Simulation summary

cubic Au3Na [Fm-3m] was studied in GGA-PBE (remark: doubtful: the cell and its end members may not have kept one structure), where its energy of mixing from Au and Na in the Im-3m structure equals -154.5 meV/atom.